Simulation summary

Q: What does rev-vdW-DF2 give for W3S2Te2Se2 (space group Imm2)?
A: The ΔE$_{mix}$ vs. P$\bar{6}$m2 W$_{3}$S$_{2}$Se$_{4}$ and P$\bar{6}$m2 W$_{3}$S$_{2}$Te$_{4}$ is -1.148 meV/atom.